{"formula": "orthorhombic Pbcn Hf0.5Zr0.5O2", "case": "Hf16Zr16O64 SQS supercell, one configuration, matched to the polar phase's (101) plane at +2% biaxial strain, own lowest-energy orientation", "xc": "r2SCAN", "remark": "not checked against measurements", "film energy relative to the polar orthorhombic phase (Pca2_1) film [meV per formula unit]": 30.5}
{"formula": "Pbcn-phase HfO2 with Sc substituting 6.25% of the cations, compensated by O vacancies at 1.56% of O sites", "case": "Hf30Sc2O63 SQS supercell, one configuration, matched to the polar phase's (001) plane at 0% biaxial strain, own lowest-energy orientation", "xc": "HSE06 on r2SCAN+rVV10 geometries", "remark": "not checked against measurements", "film energy relative to the polar orthorhombic phase (Pca2_1) film [meV per formula unit]": 27.0}
{"formula": "P21/c HfO2 with N substituting on 3.12% of anion sites, charge-balanced by O vacancies at 1.56% site concentration", "case": "constrained to polar-phase (111) (ε_biaxial = +2%), own most stable orientation, Hf32O61N2 per cell", "xc": "r2SCAN", "remark": "not checked against measurements", "film energy relative to the polar orthorhombic phase (Pca2_1) film [meV per formula unit]": -21.7}
{"formula": "antipolar orthorhombic (Pbca) HfO2 with La on 6.25% of the cation sites and compensating vacancies on 1.56% of the O sites", "case": "clamped to the polar phase's (111) plane at 0% biaxial strain, in its own lowest orientation, one quasi-random Hf30La2O63 cell", "xc": "HSE06 on r2SCAN+rVV10 geometries", "remark": "not checked against measurements", "film energy relative to the polar orthorhombic phase (Pca2_1) film [meV per formula unit]": -5.3}
{"formula": "polar orthorhombic (Pca21) HfO2 with In on 6.25% of the cation sites and compensating vacancies on 1.56% of the O sites", "case": "clamped to the polar phase's (111) plane at +2% biaxial strain, in its own lowest orientation, one quasi-random Hf30In2O63 cell", "xc": "LDA", "remark": "not checked against measurements", "film energy relative to the polar orthorhombic phase (Pca2_1) film [meV per formula unit]": 0.0}
{"formula": "O-deficient, In-doped monoclinic ZrO2 (P21/c), 6.25% of cation sites holding In and 1.56% of O sites empty for charge neutrality", "case": "Zr30In2O63 SQS supercell, one configuration, matched to the polar phase's (001) plane at -2% biaxial strain, own lowest-energy orientation", "xc": "HSE06 on r2SCAN+rVV10 geometries", "remark": "not checked against measurements", "film energy relative to the polar orthorhombic phase (Pca2_1) film [meV per formula unit]": -47.9}
{"formula": "Ce-substituted ZrO2 with the tetragonal P42/nmc structure and an Ce cation fraction of 12.5%", "case": "Zr28Ce4O64 SQS supercell, one configuration, matched to the polar phase's (111) plane at -2% biaxial strain, own lowest-energy orientation", "xc": "HSE06 on r2SCAN+rVV10 geometries", "remark": "the same calculation in r2SCAN+rVV10 missed its lab check", "film energy relative to the polar orthorhombic phase (Pca2_1) film [meV per formula unit]": -2.2}